Relaxed structures from a DFT study of these cases:
- bis(acetylacetonato)dioxomolybdenum adsorbed on TiN(111), with a full layer of O in the places of the next N, and H on one O in three
- the reaction O-H* + MoO2(acac)2 → O-MoO2(acac)* + Hacac (MoO2(acac)2 = bis(acetylacetonato)dioxomolybdenum) on TiN(111), with a full layer of O in the places of the next N, and H on one O in three

They can include metastable forms and reference structures, such as a clean host or a free molecule. Learned potentials proposed many of the starting structures, and made any amorphous part.

A slab (C10H21MoN63O48Ti84), relaxed in r2SCAN+rVV10 with the first 84 atoms held:
227
Lattice="13.6884 0 0 -6.8442 11.8545 0 0 0 32.5" pbc="T T F"
O 4.563 0 6
O 1.63 0.564 6
O 12.385 1.129 6
O 9.452 1.694 6
O 6.518 2.258 6
O 3.585 2.822 6
O 0.652 3.387 6
O -2.281 3.952 6
O 8.474 4.516 6
O 5.541 5.08 6
O 2.607 5.645 6
O -0.326 6.21 6
O -3.259 6.774 6
O 7.496 7.338 6
O 4.563 7.903 6
O 1.63 8.468 6
O -1.304 9.032 6
O -4.237 9.596 6
O 6.518 10.161 6
O 3.585 10.726 6
O 0.652 11.29 6
Ti 9.126 0 6.95
Ti 6.192 0.564 6.95
Ti 3.259 1.129 6.95
Ti 0.326 1.694 6.95
Ti 11.081 2.258 6.95
Ti 8.148 2.822 6.95
Ti 5.215 3.387 6.95
Ti 2.281 3.952 6.95
Ti -0.652 4.516 6.95
Ti 10.103 5.08 6.95
Ti 7.17 5.645 6.95
Ti 4.237 6.21 6.95
Ti 1.304 6.774 6.95
Ti -1.63 7.338 6.95
Ti -4.563 7.903 6.95
Ti 6.192 8.468 6.95
Ti 3.259 9.032 6.95
Ti 0.326 9.596 6.95
Ti -2.607 10.161 6.95
Ti -5.541 10.726 6.95
Ti 5.215 11.29 6.95
N 0 0 8.17
N 10.755 0.564 8.17
N 7.822 1.129 8.17
N 4.889 1.694 8.17
N 1.956 2.258 8.17
N -0.978 2.822 8.17
N 9.778 3.387 8.17
N 6.844 3.952 8.17
N 3.911 4.516 8.17
N 0.978 5.08 8.17
N -1.956 5.645 8.17
N 8.8 6.21 8.17
N 5.866 6.774 8.17
N 2.933 7.338 8.17
N 0 7.903 8.17
N -2.933 8.468 8.17
N 7.822 9.032 8.17
N 4.889 9.596 8.17
N 1.956 10.161 8.17
N -0.978 10.726 8.17
N -3.911 11.29 8.17
Ti 4.563 0 9.389
Ti 1.63 0.564 9.389
Ti 12.385 1.129 9.389
Ti 9.452 1.694 9.389
Ti 6.518 2.258 9.389
Ti 3.585 2.822 9.389
Ti 0.652 3.387 9.389
Ti -2.281 3.952 9.389
Ti 8.474 4.516 9.389
Ti 5.541 5.08 9.389
Ti 2.607 5.645 9.389
Ti -0.326 6.21 9.389
Ti -3.259 6.774 9.389
Ti 7.496 7.338 9.389
Ti 4.563 7.903 9.389
Ti 1.63 8.468 9.389
Ti -1.304 9.032 9.389
Ti -4.237 9.596 9.389
Ti 6.518 10.161 9.389
Ti 3.585 10.726 9.389
Ti 0.652 11.29 9.389
N 9.121 0.006 10.613
N 6.199 0.566 10.612
N 3.257 1.126 10.613
N 0.319 1.695 10.612
N 11.08 2.252 10.619
N 8.148 2.816 10.614
N 5.211 3.392 10.61
N 2.283 3.954 10.612
N -0.655 4.507 10.616
N 10.104 5.098 10.602
N 7.18 5.644 10.612
N 4.234 6.208 10.612
N 1.299 6.779 10.611
N -1.623 7.343 10.616
N -4.56 7.899 10.612
N 6.204 8.458 10.596
N 3.261 9.04 10.615
N 0.332 9.597 10.617
N -2.626 10.162 10.601
N -5.542 10.728 10.615
N 5.209 11.289 10.617
Ti 13.676 0.004 11.845
Ti 4.892 1.694 11.826
Ti 1.945 2.259 11.833
Ti 9.783 3.425 11.797
Ti 6.847 3.949 11.83
Ti 3.911 4.515 11.849
Ti 0.974 5.088 11.832
Ti -1.955 5.649 11.834
Ti 5.872 6.771 11.827
Ti 2.928 7.351 11.834
Ti -2.934 8.475 11.835
Ti 7.823 9.026 11.83
Ti 4.927 9.566 11.805
Ti -1.013 10.716 11.791
Ti 10.72 0.541 11.88
Ti 7.847 1.11 11.895
Ti -0.992 2.811 11.863
Ti 8.809 6.213 11.856
Ti 0.008 7.917 11.862
Ti 1.975 10.201 11.875
Ti -3.918 11.289 11.851
N 9.441 1.723 13.048
N 3.632 10.687 13.027
N 0.622 11.296 13.041
N 1.634 0.557 13.071
N 12.38 1.137 13.069
N 6.525 2.254 13.052
N 3.588 2.835 13.062
N 0.633 3.378 13.07
N 11.408 3.937 13.069
N 8.479 4.522 13.064
N 5.529 5.077 13.063
N 2.614 5.644 13.063
N -0.32 6.225 13.071
N -3.267 6.769 13.073
N 7.508 7.33 13.068
N 4.569 7.922 13.056
N 1.623 8.47 13.061
N -1.289 9.032 13.066
N -4.234 9.612 13.073
N 6.504 10.156 13.064
N -2.287 11.848 13.059
Ti 6.141 0.528 14.205
Ti 3.273 1.214 14.242
Ti 10.976 2.209 14.211
Ti 8.174 2.879 14.216
Ti 5.283 3.329 14.245
Ti 2.204 3.928 14.237
Ti -0.629 4.593 14.25
Ti 7.088 5.618 14.248
Ti 4.248 6.295 14.24
Ti -4.543 7.987 14.248
Ti 6.253 8.42 14.245
Ti 3.198 9.052 14.203
Ti 0.355 9.705 14.201
Ti 5.183 11.349 14.213
Ti 0.379 1.626 14.268
Ti 10.165 5.006 14.258
Ti 1.378 6.731 14.262
Ti -1.704 7.303 14.252
Ti -2.521 10.113 14.256
Ti -5.619 10.702 14.256
O 4.893 1.692 15.245
O 2.942 7.347 15.247
O 1.957 2.259 15.27
O 9.766 3.378 15.275
O 6.84 3.952 15.26
O 0.979 5.087 15.268
O -1.959 5.64 15.273
O 5.865 6.775 15.263
O -2.926 8.475 15.274
O 7.82 9.031 15.27
O -0.965 10.739 15.27
O 6.838 11.846 15.255
O 10.806 0.562 15.385
O -0.988 2.819 15.369
O 3.906 4.527 15.361
O 8.8 6.207 15.38
O 0.006 7.914 15.366
O 4.887 9.593 15.382
O 1.96 10.103 15.358
O -3.897 11.293 15.378
O 7.706 1.233 15.546
Ti 2.3 11.82 15.933
H -1.026 2.809 16.331
H 3.888 4.545 16.323
H 8.788 6.218 16.342
H 0.034 7.95 16.328
H 4.917 9.558 16.345
H -3.839 11.313 16.339
H 7.294 1.52 16.427
H 5.35 3.507 17.342
H 3.76 2.69 17.598
H 9.633 4.321 17.558
H -2.065 9.312 17.705
O 2.234 11.748 17.656
O 6.797 1.603 17.95
C 4.772 2.836 17.978
C 5.513 1.544 18.101
H 3.768 0.365 18.402
C 4.852 0.364 18.408
C 9.63 4.501 18.638
C -2.081 9.725 18.721
C -1.334 11.021 18.731
H 9.244 5.493 18.871
O 9.213 2.232 18.967
H 4.709 3.292 18.973
H 10.671 4.437 18.965
H -3.127 9.867 18.995
O -0.094 10.956 19.038
Mo 8.215 0.467 19.315
C 8.835 3.412 19.287
H -1.614 9.008 19.396
C 7.787 3.721 20.155
H 7.606 4.767 20.358
O 2.297 11.598 20.499
O 7.018 1.527 20.665
C 6.983 2.79 20.827
H 5.006 2.837 21.609
C 5.984 3.264 21.839
H 5.916 4.348 21.884
H 6.271 2.88 22.82

A slab (C10H21MoN63O48Ti84), relaxed in r2SCAN+rVV10 with the first 84 atoms held:
227
Lattice="13.6884 0 0 -6.8442 11.8545 0 0 0 32.5" pbc="T T F"
O 4.563 0 6
O 1.63 0.564 6
O 12.385 1.129 6
O 9.452 1.694 6
O 6.518 2.258 6
O 3.585 2.822 6
O 0.652 3.387 6
O -2.281 3.952 6
O 8.474 4.516 6
O 5.541 5.08 6
O 2.607 5.645 6
O -0.326 6.21 6
O -3.259 6.774 6
O 7.496 7.338 6
O 4.563 7.903 6
O 1.63 8.468 6
O -1.304 9.032 6
O -4.237 9.596 6
O 6.518 10.161 6
O 3.585 10.726 6
O 0.652 11.29 6
Ti 9.126 0 6.95
Ti 6.192 0.564 6.95
Ti 3.259 1.129 6.95
Ti 0.326 1.694 6.95
Ti 11.081 2.258 6.95
Ti 8.148 2.822 6.95
Ti 5.215 3.387 6.95
Ti 2.281 3.952 6.95
Ti -0.652 4.516 6.95
Ti 10.103 5.08 6.95
Ti 7.17 5.645 6.95
Ti 4.237 6.21 6.95
Ti 1.304 6.774 6.95
Ti -1.63 7.338 6.95
Ti -4.563 7.903 6.95
Ti 6.192 8.468 6.95
Ti 3.259 9.032 6.95
Ti 0.326 9.596 6.95
Ti -2.607 10.161 6.95
Ti -5.541 10.726 6.95
Ti 5.215 11.29 6.95
N 0 0 8.17
N 10.755 0.564 8.17
N 7.822 1.129 8.17
N 4.889 1.694 8.17
N 1.956 2.258 8.17
N -0.978 2.822 8.17
N 9.778 3.387 8.17
N 6.844 3.952 8.17
N 3.911 4.516 8.17
N 0.978 5.08 8.17
N -1.956 5.645 8.17
N 8.8 6.21 8.17
N 5.866 6.774 8.17
N 2.933 7.338 8.17
N 0 7.903 8.17
N -2.933 8.468 8.17
N 7.822 9.032 8.17
N 4.889 9.596 8.17
N 1.956 10.161 8.17
N -0.978 10.726 8.17
N -3.911 11.29 8.17
Ti 4.563 0 9.389
Ti 1.63 0.564 9.389
Ti 12.385 1.129 9.389
Ti 9.452 1.694 9.389
Ti 6.518 2.258 9.389
Ti 3.585 2.822 9.389
Ti 0.652 3.387 9.389
Ti -2.281 3.952 9.389
Ti 8.474 4.516 9.389
Ti 5.541 5.08 9.389
Ti 2.607 5.645 9.389
Ti -0.326 6.21 9.389
Ti -3.259 6.774 9.389
Ti 7.496 7.338 9.389
Ti 4.563 7.903 9.389
Ti 1.63 8.468 9.389
Ti -1.304 9.032 9.389
Ti -4.237 9.596 9.389
Ti 6.518 10.161 9.389
Ti 3.585 10.726 9.389
Ti 0.652 11.29 9.389
N 9.127 0.017 10.602
N 6.202 0.564 10.612
N 3.257 1.127 10.612
N 0.321 1.698 10.611
N 11.088 2.263 10.616
N 8.151 2.819 10.612
N 5.226 3.377 10.596
N 2.283 3.959 10.615
N -0.645 4.517 10.617
N 10.085 5.082 10.601
N 7.169 5.647 10.615
N 4.231 6.209 10.617
N 1.299 6.78 10.613
N -1.623 7.34 10.612
N 9.123 7.9 10.613
N 6.186 8.469 10.612
N 3.258 9.026 10.619
N 0.326 9.59 10.614
N -2.611 10.166 10.61
N -5.539 10.728 10.613
N 5.211 11.281 10.616
Ti -0.003 0.007 11.832
Ti 10.756 0.569 11.833
Ti 4.895 1.691 11.827
Ti 1.951 2.271 11.834
Ti 9.777 3.395 11.835
Ti 6.845 3.945 11.83
Ti 3.949 4.485 11.805
Ti -1.991 5.636 11.791
Ti 5.854 6.778 11.845
Ti -2.93 8.468 11.826
Ti 7.812 9.033 11.833
Ti 1.96 10.199 11.796
Ti -0.975 10.723 11.83
Ti -3.911 11.289 11.849
Ti 7.831 1.133 11.856
Ti -0.97 2.837 11.862
Ti 0.997 5.121 11.875
Ti 8.793 6.209 11.852
Ti 2.898 7.315 11.88
Ti 0.025 7.884 11.894
Ti 4.874 9.585 11.863
N 2.654 5.606 13.027
N -0.356 6.216 13.041
N 1.619 8.497 13.048
N 1.636 0.563 13.063
N 12.39 1.145 13.071
N 9.444 1.689 13.073
N 6.53 2.249 13.068
N 3.592 2.841 13.056
N 0.645 3.39 13.061
N -2.267 3.952 13.066
N 8.477 4.531 13.073
N 5.527 5.075 13.064
N -3.265 6.768 13.059
N 7.5 7.331 13.071
N 4.558 7.911 13.069
N -1.297 9.028 13.052
N -4.234 9.609 13.062
N 6.5 10.152 13.07
N 3.586 10.711 13.069
N 0.657 11.296 13.064
N -2.292 11.851 13.063
Ti 6.111 0.537 14.248
Ti 3.271 1.215 14.24
Ti 8.168 2.906 14.248
Ti 5.275 3.339 14.245
Ti 2.22 3.971 14.203
Ti -0.623 4.624 14.201
Ti 4.205 6.269 14.213
Ti -1.681 7.301 14.204
Ti -4.549 7.988 14.242
Ti 3.154 8.983 14.211
Ti 0.353 9.654 14.216
Ti -2.539 10.103 14.245
Ti -5.618 10.702 14.237
Ti 5.237 11.367 14.25
Ti 0.4 1.65 14.262
Ti 11.007 2.223 14.252
Ti 10.19 5.033 14.256
Ti 7.092 5.621 14.256
Ti 6.246 8.4 14.268
Ti 2.343 11.78 14.257
O 1.964 2.266 15.247
O -2.929 8.466 15.245
O 0.002 0.007 15.268
O 10.751 0.56 15.273
O 4.887 1.695 15.263
O 9.785 3.395 15.274
O 6.842 3.951 15.27
O -1.942 5.658 15.27
O 5.861 6.766 15.255
O 7.823 9.033 15.27
O 1.944 10.152 15.274
O -0.982 10.726 15.26
O 7.822 1.127 15.38
O -0.972 2.833 15.366
O 3.91 4.513 15.383
O 0.982 5.023 15.358
O 8.813 6.212 15.378
O 2.984 7.336 15.385
O 4.879 9.593 15.369
O -3.916 11.301 15.361
O -0.115 8.007 15.546
Ti 1.323 6.74 15.934
H 7.811 1.136 16.342
H -0.944 2.869 16.328
H 3.939 4.478 16.345
H 8.872 6.232 16.339
H 4.84 9.584 16.331
H -3.934 11.319 16.324
H -0.529 8.294 16.426
H -2.474 10.279 17.346
H -4.063 9.457 17.596
H 1.817 11.095 17.552
H 10.649 4.228 17.708
O 1.258 6.667 17.656
O -1.025 8.374 17.95
C -3.052 9.605 17.98
C -2.309 8.314 18.103
H -4.052 7.133 18.405
C -2.968 7.134 18.411
C 1.806 11.279 18.631
C 10.638 4.639 18.725
C -2.308 5.937 18.734
H 8.26 0.416 18.858
H 9.592 4.779 19.003
O -1.068 5.876 19.042
O 1.389 9.01 18.96
H -3.12 10.058 18.975
H 2.844 11.219 18.966
Mo 0.392 7.246 19.312
C 1.009 10.189 19.278
H 11.109 3.923 19.397
C -0.04 10.498 20.145
H -0.223 11.545 20.345
O 1.319 6.533 20.502
O -0.807 8.305 20.661
C -0.843 9.568 20.819
H -2.808 9.581 21.635
C -1.84 10.045 21.831
H -1.939 11.128 21.843
H -1.523 9.705 22.82

A slab (C10H21MoN63O48Ti84), relaxed in r2SCAN+rVV10 with the first 84 atoms held:
227
Lattice="13.6884 0 0 -6.8442 11.8545 0 0 0 32.5" pbc="T T F"
O 4.563 0 6
O 1.63 0.564 6
O 12.385 1.129 6
O 9.452 1.694 6
O 6.518 2.258 6
O 3.585 2.822 6
O 0.652 3.387 6
O -2.281 3.952 6
O 8.474 4.516 6
O 5.541 5.08 6
O 2.607 5.645 6
O -0.326 6.21 6
O -3.259 6.774 6
O 7.496 7.338 6
O 4.563 7.903 6
O 1.63 8.468 6
O -1.304 9.032 6
O -4.237 9.596 6
O 6.518 10.161 6
O 3.585 10.726 6
O 0.652 11.29 6
Ti 9.126 0 6.95
Ti 6.192 0.564 6.95
Ti 3.259 1.129 6.95
Ti 0.326 1.694 6.95
Ti 11.081 2.258 6.95
Ti 8.148 2.822 6.95
Ti 5.215 3.387 6.95
Ti 2.281 3.952 6.95
Ti -0.652 4.516 6.95
Ti 10.103 5.08 6.95
Ti 7.17 5.645 6.95
Ti 4.237 6.21 6.95
Ti 1.304 6.774 6.95
Ti -1.63 7.338 6.95
Ti -4.563 7.903 6.95
Ti 6.192 8.468 6.95
Ti 3.259 9.032 6.95
Ti 0.326 9.596 6.95
Ti -2.607 10.161 6.95
Ti -5.541 10.726 6.95
Ti 5.215 11.29 6.95
N 0 0 8.17
N 10.755 0.564 8.17
N 7.822 1.129 8.17
N 4.889 1.694 8.17
N 1.956 2.258 8.17
N -0.978 2.822 8.17
N 9.778 3.387 8.17
N 6.844 3.952 8.17
N 3.911 4.516 8.17
N 0.978 5.08 8.17
N -1.956 5.645 8.17
N 8.8 6.21 8.17
N 5.866 6.774 8.17
N 2.933 7.338 8.17
N 0 7.903 8.17
N -2.933 8.468 8.17
N 7.822 9.032 8.17
N 4.889 9.596 8.17
N 1.956 10.161 8.17
N -0.978 10.726 8.17
N -3.911 11.29 8.17
Ti 4.563 0 9.389
Ti 1.63 0.564 9.389
Ti 12.385 1.129 9.389
Ti 9.452 1.694 9.389
Ti 6.518 2.258 9.389
Ti 3.585 2.822 9.389
Ti 0.652 3.387 9.389
Ti -2.281 3.952 9.389
Ti 8.474 4.516 9.389
Ti 5.541 5.08 9.389
Ti 2.607 5.645 9.389
Ti -0.326 6.21 9.389
Ti -3.259 6.774 9.389
Ti 7.496 7.338 9.389
Ti 4.563 7.903 9.389
Ti 1.63 8.468 9.389
Ti -1.304 9.032 9.389
Ti -4.237 9.596 9.389
Ti 6.518 10.161 9.389
Ti 3.585 10.726 9.389
Ti 0.652 11.29 9.389
N 9.128 0.018 10.601
N 6.202 0.564 10.612
N 3.257 1.126 10.613
N 0.321 1.699 10.61
N 11.088 2.264 10.616
N 8.15 2.819 10.614
N 5.226 3.376 10.597
N 2.283 3.959 10.614
N -0.646 4.518 10.617
N 10.084 5.081 10.601
N 7.168 5.647 10.616
N 4.231 6.209 10.616
N 1.299 6.78 10.612
N -1.624 7.34 10.612
N 9.122 7.9 10.613
N 6.186 8.468 10.613
N 3.259 9.026 10.618
N 0.326 9.59 10.613
N -2.611 10.166 10.61
N -5.539 10.727 10.613
N 5.212 11.282 10.616
Ti -0.001 0.008 11.833
Ti 10.757 0.571 11.833
Ti 4.896 1.689 11.828
Ti 1.95 2.27 11.832
Ti 9.776 3.395 11.837
Ti 6.844 3.944 11.833
Ti 3.95 4.487 11.804
Ti -1.993 5.635 11.793
Ti 5.851 6.778 11.846
Ti -2.933 8.468 11.825
Ti 7.812 9.033 11.835
Ti 1.962 10.2 11.793
Ti -0.978 10.724 11.828
Ti 7.832 1.129 11.857
Ti -0.97 2.837 11.862
Ti 0.994 5.122 11.875
Ti 8.793 6.209 11.854
Ti 2.898 7.316 11.88
Ti 0.024 7.883 11.892
Ti 4.876 9.586 11.863
Ti -3.91 11.288 11.852
N 2.653 5.608 13.024
N -0.355 6.216 13.042
N 1.62 8.497 13.043
N 1.637 0.562 13.063
N 12.39 1.147 13.071
N 9.445 1.69 13.076
N 6.529 2.249 13.071
N 3.592 2.838 13.051
N 0.644 3.392 13.058
N -2.267 3.951 13.068
N 8.476 4.529 13.074
N 5.524 5.075 13.063
N -3.269 6.768 13.06
N 7.5 7.332 13.073
N 4.557 7.91 13.071
N -1.298 9.026 13.051
N -4.233 9.608 13.066
N 6.501 10.153 13.07
N 3.588 10.712 13.069
N 0.659 11.3 13.061
N -2.291 11.849 13.066
Ti 3.271 1.21 14.238
Ti 5.267 3.346 14.25
Ti 2.23 3.975 14.194
Ti -0.625 4.624 14.201
Ti 4.204 6.262 14.219
Ti -1.691 7.295 14.195
Ti -4.548 7.991 14.25
Ti 3.155 8.981 14.212
Ti 0.362 9.664 14.194
Ti -5.618 10.703 14.241
Ti 5.241 11.369 14.247
Ti 6.109 0.539 14.251
Ti 0.4 1.656 14.255
Ti 11.008 2.224 14.259
Ti 8.165 2.906 14.251
Ti 10.185 5.03 14.258
Ti 7.091 5.62 14.252
Ti 6.245 8.399 14.27
Ti -2.536 10.101 14.252
Ti 2.347 11.781 14.26
O 1.966 2.276 15.234
O 0.006 0.013 15.269
O 10.755 0.56 15.272
O 4.884 1.695 15.272
O 9.783 3.394 15.275
O 6.839 3.951 15.274
O -1.946 5.658 15.268
O 5.858 6.767 15.261
O -2.923 8.466 15.26
O 7.818 9.033 15.268
O 1.943 10.149 15.266
O -0.975 10.716 15.261
O 7.823 1.123 15.38
O -0.961 2.837 15.372
O 3.902 4.507 15.368
O 0.986 5.026 15.37
O 8.804 6.211 15.381
O 2.976 7.344 15.381
O 4.88 9.598 15.367
O -3.91 11.287 15.374
O -0.115 8.002 15.555
Ti 1.341 6.713 15.972
H 7.823 1.109 16.342
H -0.89 2.879 16.333
H 3.884 4.364 16.342
H 8.81 6.219 16.344
H -0.559 8.382 16.327
H 4.848 9.608 16.329
H -3.929 11.275 16.336
H 1.528 1.401 17.548
H 11.145 4.36 17.51
H 3.314 1.249 17.558
O 1.348 6.668 17.698
H 5.583 6.241 17.855
H 4.703 3.093 17.958
C 2.445 1.661 18.073
C 2.572 3.148 18.223
C 3.863 3.721 18.23
O 1.513 3.818 18.388
H 6.269 4.766 18.536
C 10.999 4.203 18.582
C 5.528 5.546 18.702
H 10.52 3.243 18.76
C 4.142 4.985 18.77
H 10.331 4.999 18.925
O -0.674 5.337 18.916
H 2.405 1.231 19.081
C -1.38 4.337 19.297
O 3.268 5.722 19.339
Mo 1.256 5.79 19.437
H 5.754 6.103 19.611
C -1.026 3.431 20.295
H 11.961 2.638 20.513
O 1.072 7.058 20.507
O 1.073 4.344 20.947
C 0.136 3.495 21.079
H 1.274 1.983 22.044
C 0.329 2.509 22.192
H -0.484 1.79 22.259
H 0.415 3.053 23.134

A slab (C10H21MoN63O48Ti84), relaxed in r2SCAN+rVV10 with the first 84 atoms held:
227
Lattice="13.6884 0 0 -6.8442 11.8545 0 0 0 32.5" pbc="T T F"
O 4.563 0 6
O 1.63 0.564 6
O 12.385 1.129 6
O 9.452 1.694 6
O 6.518 2.258 6
O 3.585 2.822 6
O 0.652 3.387 6
O -2.281 3.952 6
O 8.474 4.516 6
O 5.541 5.08 6
O 2.607 5.645 6
O -0.326 6.21 6
O -3.259 6.774 6
O 7.496 7.338 6
O 4.563 7.903 6
O 1.63 8.468 6
O -1.304 9.032 6
O -4.237 9.596 6
O 6.518 10.161 6
O 3.585 10.726 6
O 0.652 11.29 6
Ti 9.126 0 6.95
Ti 6.192 0.564 6.95
Ti 3.259 1.129 6.95
Ti 0.326 1.694 6.95
Ti 11.081 2.258 6.95
Ti 8.148 2.822 6.95
Ti 5.215 3.387 6.95
Ti 2.281 3.952 6.95
Ti -0.652 4.516 6.95
Ti 10.103 5.08 6.95
Ti 7.17 5.645 6.95
Ti 4.237 6.21 6.95
Ti 1.304 6.774 6.95
Ti -1.63 7.338 6.95
Ti -4.563 7.903 6.95
Ti 6.192 8.468 6.95
Ti 3.259 9.032 6.95
Ti 0.326 9.596 6.95
Ti -2.607 10.161 6.95
Ti -5.541 10.726 6.95
Ti 5.215 11.29 6.95
N 0 0 8.17
N 10.755 0.564 8.17
N 7.822 1.129 8.17
N 4.889 1.694 8.17
N 1.956 2.258 8.17
N -0.978 2.822 8.17
N 9.778 3.387 8.17
N 6.844 3.952 8.17
N 3.911 4.516 8.17
N 0.978 5.08 8.17
N -1.956 5.645 8.17
N 8.8 6.21 8.17
N 5.866 6.774 8.17
N 2.933 7.338 8.17
N 0 7.903 8.17
N -2.933 8.468 8.17
N 7.822 9.032 8.17
N 4.889 9.596 8.17
N 1.956 10.161 8.17
N -0.978 10.726 8.17
N -3.911 11.29 8.17
Ti 4.563 0 9.389
Ti 1.63 0.564 9.389
Ti 12.385 1.129 9.389
Ti 9.452 1.694 9.389
Ti 6.518 2.258 9.389
Ti 3.585 2.822 9.389
Ti 0.652 3.387 9.389
Ti -2.281 3.952 9.389
Ti 8.474 4.516 9.389
Ti 5.541 5.08 9.389
Ti 2.607 5.645 9.389
Ti -0.326 6.21 9.389
Ti -3.259 6.774 9.389
Ti 7.496 7.338 9.389
Ti 4.563 7.903 9.389
Ti 1.63 8.468 9.389
Ti -1.304 9.032 9.389
Ti -4.237 9.596 9.389
Ti 6.518 10.161 9.389
Ti 3.585 10.726 9.389
Ti 0.652 11.29 9.389
N 9.123 0.005 10.613
N 6.197 0.566 10.611
N 3.26 1.128 10.614
N 0.324 1.698 10.613
N 11.083 2.261 10.615
N 8.148 2.819 10.615
N 5.213 3.39 10.614
N 2.286 3.955 10.614
N -0.653 4.513 10.614
N 10.1 5.082 10.613
N 7.175 5.644 10.614
N 4.235 6.206 10.608
N 1.3 6.777 10.613
N -1.627 7.34 10.612
N 9.123 7.898 10.612
N 6.19 8.469 10.613
N 3.264 9.034 10.611
N 0.326 9.592 10.611
N -2.612 10.164 10.611
N -5.539 10.728 10.611
N 5.214 11.288 10.612
Ti 0.001 0.005 11.836
Ti 10.757 0.561 11.834
Ti 4.895 1.697 11.836
Ti 1.952 2.262 11.832
Ti -0.98 2.823 11.85
Ti 9.773 3.388 11.842
Ti 6.848 3.947 11.836
Ti 0.977 5.08 11.836
Ti -1.957 5.646 11.835
Ti 5.865 6.77 11.829
Ti 2.934 7.339 11.83
Ti -0.001 7.902 11.848
Ti -2.936 8.467 11.833
Ti 7.823 9.038 11.831
Ti 4.891 9.599 11.846
Ti 1.958 10.163 11.829
Ti -0.98 10.724 11.826
Ti -3.915 11.292 11.847
Ti 7.822 1.134 11.858
Ti 3.917 4.517 11.855
Ti 8.798 6.209 11.853
N 1.638 0.557 13.067
N 12.387 1.144 13.068
N 9.439 1.688 13.072
N 6.531 2.254 13.074
N 3.584 2.839 13.065
N 0.648 3.388 13.074
N -2.273 3.949 13.068
N 8.475 4.516 13.074
N 5.53 5.075 13.062
N 2.616 5.636 13.067
N -0.324 6.223 13.067
N -3.273 6.77 13.068
N 7.504 7.334 13.06
N 4.567 7.917 13.062
N 1.619 8.464 13.062
N -1.295 9.024 13.063
N -4.237 9.61 13.067
N 6.508 10.158 13.069
N 3.592 10.721 13.069
N 0.654 11.3 13.062
N -2.291 11.851 13.058
Ti 6.127 0.543 14.248
Ti 3.274 1.209 14.236
Ti 0.387 1.643 14.248
Ti 11.004 2.24 14.242
Ti 5.263 3.348 14.245
Ti -0.638 4.598 14.248
Ti 7.101 5.619 14.226
Ti 4.248 6.283 14.245
Ti 1.366 6.725 14.248
Ti -1.706 7.315 14.247
Ti 3.184 9.01 14.243
Ti 0.341 9.676 14.245
Ti -2.55 10.114 14.237
Ti 5.231 11.37 14.247
Ti 8.153 2.881 14.283
Ti 2.216 3.936 14.276
Ti 10.16 5.035 14.256
Ti -4.546 7.981 14.253
Ti 6.253 8.405 14.252
Ti -5.618 10.7 14.255
Ti 2.329 11.811 14.265
O 4.878 1.687 15.238
O -0.001 0.003 15.271
O 10.756 0.566 15.266
O 1.96 2.258 15.271
O 9.794 3.396 15.264
O 0.974 5.086 15.27
O -1.958 5.65 15.273
O 8.783 6.225 15.332
O 5.87 6.773 15.252
O 2.936 7.343 15.258
O -2.932 8.473 15.276
O 7.819 9.032 15.267
O 1.954 10.153 15.257
O -0.982 10.72 15.254
O 7.808 1.107 15.371
O -0.978 2.825 15.384
O 6.855 3.951 15.4
O 3.925 4.53 15.363
O 0.003 7.904 15.378
O 4.889 9.595 15.378
O -3.901 11.297 15.378
H -0.971 2.837 16.347
H 4.225 4.678 16.299
H 8.54 6.115 16.279
H 0.023 7.912 16.341
H 4.88 9.578 16.341
H -3.824 11.326 16.339
H 7.718 0.951 16.351
H 10.666 1.391 17.305
H 3.226 2.497 17.376
O 5.295 4.924 17.536
H -3.492 7.165 17.461
H -1.279 9.292 17.63
O 5.899 2.209 17.709
O 8.428 2.776 17.651
O 8.138 5.425 17.735
O 0.579 11.771 17.695
Mo 6.673 3.955 17.886
C -0.483 11.239 18.02
C 4.916 1.425 18.081
H 0.464 9.327 18.078
C 5.106 0.079 18.212
C 9.56 2.97 18.178
C 10.44 1.775 18.307
C 3.603 2.089 18.319
C 9.328 5.404 18.278
C -0.521 9.748 18.276
C -3.733 6.747 18.446
H -2.587 11.343 18.54
C 10.003 4.245 18.594
H 2.868 1.393 18.718
H 9.879 0.982 18.806
H 11.359 1.988 18.85
H 9.25 7.428 18.925
H 3.729 2.924 19.013
H 10.986 4.333 19.033
H -2.814 6.686 19.026
H -0.807 9.541 19.311
O 6.798 4.013 19.566
